DFT results

Task: estimate the HSE06+D3(BJ) result for BiInS3 (space group Cmc21).
Answer: mean electron mass 0.34 m_e

Task: estimate the r2SCAN+D3(BJ)-ATM result for LiZnPO4 (space group I-4).
Answer: mean electron mass 0.53 m_e

Q: What does DFT-r2SCAN give for GeBiF5 (space group C2/c) (remark: doubtful)?
A: The mean electron mass is 0.64 m_e.

Task: estimate the DFT-HSE06 result for In4Al3As2P5 (space group R3m) (remark: doubtful).
Answer: mean electron mass 0.12 m_e

Task: estimate the DFT-PBEsol result for SrCuBiSe3 (space group P21/m).
Answer: mean electron mass 0.25 m_e

Q: What does DFT-r2SCAN give for TlSe-type InKS2?
A: The mean electron mass is 0.31 m_e.

Q: What does vdW-DF-cx give for PbSrBa2Te2S2 (space group P2/m) (remark: doubtful)?
A: The mean electron mass is 0.28 m_e.

Task: estimate the DFT-PBEsol result for ScAsS3 (space group R3c).
Answer: mean electron mass 0.86 m_e

Task: estimate the r2SCAN+D3(BJ)-ATM result for AlRbCl6 (space group P1) (remark: doubtful).
Answer: mean electron mass 3.72 m_e

Task: estimate the AK13 result for Bi2ZnCaBa (space group Cmc21).
Answer: mean electron mass 0.32 m_e

Task: estimate the DFT-r2SCAN result for ordered InAl0.75Ga0.25O3 (space group P-1).
Answer: mean electron mass 0.27 m_e

Task: estimate the r2SCAN+rVV10 result for Pt2ZrS2Se4 (space group C2/m).
Answer: mean electron mass 0.87 m_e

Task: estimate the rev-vdW-DF2 result for ScLu3S8 (space group P1).
Answer: mean electron mass 0.44 m_e

Task: estimate the DFT-HSE06 result for Al4BNPAs3 (space group Cm).
Answer: mean electron mass 0.47 m_e

Q: What does vdW-DF-cx+U give for AlGaNb2O8 (space group Cm) (remark: doubtful)?
A: The mean electron mass is 1.43 m_e.

Task: estimate the DFT (LDA) result for Ca3AsF3 (space group P21/m).
Answer: mean electron mass 0.37 m_e

Q: What does DFT-r2SCAN give for ordered Mg0.25Cd0.5Hg0.25S0.25Se0.75 (space group Pm)?
A: The mean electron mass is 0.11 m_e.

Q: What does mBEEF give for ZrLa2MgO6 (space group R3)?
A: The mean electron mass is 3.70 m_e.

Task: estimate the DFT-PBEsol result for ZnSnMg4O6 (space group C2/m).
Answer: mean electron mass 0.82 m_e

Q: What does DFT (LDA) give for ZnPb4S4Se (space group R3m)?
A: The mean electron mass is 0.67 m_e.

Q: What does DFT (LDA) give for HgMg5O6 (space group P-3m1)?
A: The mean electron mass is 0.46 m_e.

Task: estimate the r2SCAN+rVV10 result for FeInCaF6 (space group P3m1) (remark: doubtful).
Answer: mean electron mass 8.25 m_e

Q: What does OFR2 give for NaLiSrSiO4 (space group I-4)?
A: The mean electron mass is 0.44 m_e.

Q: What does DFT-PBEsol give for ordered ZnSe0.5Te0.5 (space group I-42d)?
A: The mean electron mass is 0.09 m_e.